Calculations on TiWRu₃Co₂Ni (I2₁2₁2₁, orthorhombic) (under 2 GPa pressure) with BEEF-vdW yield a mean atomic volume of 13.0 Å³/atom.